gas-phase dissociation SiMe2(OMe)⁺ → SiMe2 + OCH3⁺ (rearranged); ωB97M-V//ωB97X-D3(BJ) (remark: not checked against measurements); ΔE_diss(0 K) 4.93 eV
MoCl3* on the Mo/N-terminated β-Mo2N(001) surface; detailed balance with unit sticking on optB88-vdW//rev-vdW-DF2 (remark: the same calculation in rev-vdW-DF2 missed its lab check on binding energies; some starts fell apart, so it may be short-lived); log10 of the rate constant for desorption in s⁻¹ at 200 °C -36.8; log10 of the rate constant for desorption in s⁻¹ at 300 °C -27.2; log10 of the rate constant for desorption in s⁻¹ at 400 °C -20.5
otherwise H-saturated Ge(110) surface, band of the bend of H bonded to Ge and Si (the lower in wavenumber of 2 such; one mode per cell) at the reacting site after the step SiH3* → SiH* + H2(g) (at two bonded surface atoms (Ge-SiH3 and Ge-H)), computational cell 1.4 nm² in area; r²SCAN+rVV10 (remark: not checked against measurements; this method's intensities are noisy on Si and Ge, and weak ones by twofold or more; the product may have lower forms); IR band intensity per simulation cell (electric field along the surface normal) 0.0 km/mol
amorphous In-Ga-Zn-O (In:Ga:Zn = 3:1:2), O atom (bonded to 3 In at 2.04 to 2.36 Å), defect-free, melt-quenched sample 2; r²SCAN with semicore states (remark: such values missed their lab check; a learned potential made the glass); NQCC C_Q for ¹⁷O 5.12 MHz
otherwise H-covered 4H-SiC(000-1) with bilayer steps, reaction SiHCl(g) → SiHCl* (addition to dangling bonds; the Si atom bridges the two sites) at two neighbouring atoms of a step's edge (bare Si and bare Si), 2.62 nm² cell; RPBE//r²SCAN+rVV10 (remark: not checked against measurements; a structure isn't fully relaxed; its electronic state is in doubt; one of the step's bonds has already formed); adsorption energy of the reactant before it reacts (negative values mean binding) -2.42 eV
(001)-oriented Si with an otherwise Cl-saturated 2×1 surface reconstruction, reaction Ge2H6(g) → Ge2H5* + H* (dissociative adsorption) at the two atoms of one dimer (bare Si and bare Si), simulation box cross-sectional area: 2.36 nm2; transition-state theory on rev-vdW-DF2//r²SCAN+rVV10 (remark: r2SCAN+rVV10 missed its lab check on barriers); base-10 logarithm of the forward reaction rate (s⁻¹ per vacant site) for the gaseous reactant at 1 Torr and 600 °C 4.2; base-10 logarithm of the forward reaction rate (s⁻¹ per vacant site) for the gaseous reactant at 1 Torr and 800 °C 3.8; base-10 logarithm of the forward reaction rate (s⁻¹ per vacant site) for the gaseous reactant at 1 Torr and 1000 °C 3.6; log_10 k(400 °C) for barrier crossing by the adsorbed reactant (k in s⁻¹) 10.8; log_10 k(600 °C) for barrier crossing by the adsorbed reactant (k in s⁻¹) 11.2; log_10 k(800 °C) for barrier crossing by the adsorbed reactant (k in s⁻¹) 11.5
wurtzite CoO(0001) with 5.7 bridging OH per nm² (a model of cobalt's native oxide), reaction O-H* + Ru(tmm)(CO)3 → O-Ru(CO)3(tmm·H)* (Ru(tmm)(CO)3 = tricarbonyl(trimethylenemethane)ruthenium) at a full inhibitor layer of acetylacetone (enol) (bound by Hacac + OH* → C5H7O2* + H2O; 2.8 per nm²), less one molecule per cell,, 1.40 nm² cell, gas at 10 Pa; transition-state theory on r²SCAN+rVV10 (remark: not checked against measurements; from a constrained structure, not a true saddle; the true top may be higher; with estimated vibrations); base-10 logarithm of the Arrhenius A factor for reaction from the adsorbed precursor state in s⁻¹ at 250 °C 12.9; decadic logarithm of the rate coefficient in s⁻¹ for reaction out of the adsorbed state at 250 °C -2.7
P63mc ZnO containing 1.2×10²¹ cm⁻³ of I_O substitutional defects (2.78% of O sites), neutral dopants on a regular lattice, r2SCAN cell of the dopant-free crystal, SOC off; TASK on r²SCAN geometries (remark: not checked against measurements); band velocity renormalization v/v_undoped at the Fermi surface (corrected for Brillouin-zone folding) 1.01; Bloch spectral weight of the unfolded band at the Fermi level E_F 92 %; fraction of the band's weight on iodine at the Fermi surface 1.5 %; site-projected band weight at the Fermi surface (replaced atom, before doping) 1.5 %